Calculated properties

compound	space group	system	theory	remark	substitution energy [eV]
ordered Ta0.4Nb0.6C	R-3m	tungsten-on-tantalum substitution, 1/8 substitution	PET-OMat-S (machine-learned potential)	-	1.76
In5Ga2P7	Cm	lead-on-indium substitution (site 3 of 3), 1/10 substitution	DFT-PBE	-	1.42
orthorhombic Ca2Si	-	sodium-on-calcium substitution (4-fold site), 1/16 substitution	DFT (LDA)	doubtful: it includes the strain energy of another functional's geometry	1.13
PdPtGe	P1	bismuth-on-germanium substitution (site 1 of 3), 1/9 substitution	DFT-r2SCAN	-	1.34
ordered Ga0.25Al0.75As	R3m	cadmium-on-aluminum substitution (site 3 of 3), 1/12 substitution	DFT (LDA)	-	1.55
InAlO3	R32	lead-on-aluminum substitution, 1/8 substitution	DFT-PBE	-	6.16
TiO2-II	Pbcn	nitrogen-on-oxygen substitution, 1/16 substitution	r²SCAN+rVV10	doubtful: it includes the strain energy of another functional's geometry	5.02
ordered Si0.5Ge0.375Sn0.125	P1	antimony-on-tin substitution, 1/4 substitution	MACE-MPA-0 (machine-learned potential)	-	0.14
alpha-quartz GeO2	P3_121	hydrogen-on-oxygen substitution, 1/18 substitution	SevenNet-l3i5 (machine-learned potential)	-	3.66
CsCl-type RuSi	-	arsenic-on-silicon substitution, 1/16 substitution	DFT-PBE	doubtful: it includes the strain energy of another functional's geometry	1.58
CaNiH3	R-3m	Mg substituting for Ca, 1 in 7	DFT-PBEsol	-	1.52
Sr2PdO3	Immm	nitrogen-on-oxygen substitution (next to 1 Pd), 1/15 substitution	DFT-PBEsol	-	4.38